{"compound": "BaPdSb2", "space_group": "P21/m", "system": "neutral Pd vacancy, 32-atom supercell", "method": "r2SCAN meta-GGA", "DOS near EF (about ±0.4 eV) [states/eV per atom]": 0.384}
{"compound": "ScIn", "space_group": "P4/mmm", "method": "MS-B86bl", "DOS near EF (about ±0.4 eV) [states/eV per atom]": 0.829}
{"compound": "Au2Zn2In", "space_group": "P4/mbm", "system": "neutral In vacancy, 30-atom cell", "method": "GGA-PBEsol", "DOS near EF (about ±0.4 eV) [states/eV per atom]": 0.294}
{"compound": "HfNbO4", "space_group": "P-421m", "system": "neutral Nb vacancy, 24-atom supercell", "method": "GGA-PBEsol", "remark": "doubtful: a missing or small moment may come from starting with too little spin, or none", "DOS near EF (about ±0.4 eV) [states/eV per atom]": 0.385}
{"compound": "NiZn6", "space_group": "Cmcm", "system": "Zn-site Al (next to 2 Ni and 7 Zn), 1/24 substitution", "method": "DFT-LDA", "DOS near EF (about ±0.4 eV) [states/eV per atom]": 0.267}
{"compound": "Sr4Ir2O9", "space_group": "P-3m1", "method": "v2-sregTM", "DOS near EF (about ±0.4 eV) [states/eV per atom]": 0.341, "DOS spin polarization near EF [%]": -48.12, "largest local spin magnetic moment μ_spin [μ_B]": 1.151}
{"compound": "Hf4ZrSe6Te4", "space_group": "P3m1", "system": "Te-site As (site 2 of 4), 1/12 substitution", "method": "DFT-LDA", "DOS near EF (about ±0.4 eV) [states/eV per atom]": 0.238}
{"compound": "AgCu2Al2", "space_group": "P4/mbm", "system": "neutral Al antisite on the Ag site, 40-atom supercell", "method": "r2SCAN+D4", "DOS near EF (about ±0.4 eV) [states/eV per atom]": 0.270}
{"compound": "ordered Si0.5Ge0.125Sn0.375", "space_group": "Cmm2", "system": "neutral Si vacancy (next to 1 Ge, 2 Si and 1 Sn), 32-atom supercell", "method": "HSE03", "DOS near EF (about ±0.4 eV) [states/eV per atom]": 0.178}
{"compound": "Ta2Mo3CrC6", "space_group": "P3m1", "system": "C-site Si (site 1 of 6), 1/24 substitution", "method": "r2SCAN meta-GGA", "DOS near EF (about ±0.4 eV) [states/eV per atom]": 0.447}
{"compound": "LaPtSn", "space_group": "P31m", "system": "Sn-site Sb, 1/9 substitution", "method": "r2SCAN+rVV10", "DOS near EF (about ±0.4 eV) [states/eV per atom]": 0.422}
{"compound": "Ba2TaRuO6", "space_group": "Cmmm", "method": "DFT-LDA", "DOS near EF (about ±0.4 eV) [states/eV per atom]": 0.282, "largest local spin magnetic moment μ_spin [μ_B]": 0.000}
{"compound": "Cr2Co", "space_group": "I4/mmm", "system": "Rh substituting for Co, 1 in 9", "method": "GGA-PBEsol", "DOS near EF (about ±0.4 eV) [states/eV per atom]": 0.992}
{"compound": "Ba3VO5", "space_group": "I4/mcm", "system": "La substituting for Ba (10-fold site), 1 in 12", "method": "GGA-PBEsol", "DOS near EF (about ±0.4 eV) [states/eV per atom]": 0.311, "DOS spin polarization near EF [%]": 73.03, "total magnetization of the cell [μ_B]": 4.998, "largest local spin magnetic moment μ_spin [μ_B]": 0.794}
{"compound": "Ba3Sr3La2In8", "space_group": "I4/mmm", "method": "HSE06 hybrid DFT", "DOS near EF (about ±0.4 eV) [states/eV per atom]": 0.513}
{"compound": "D022 Pd3In", "method": "DFT-LDA", "DOS near EF (about ±0.4 eV) [states/eV per atom]": 0.558}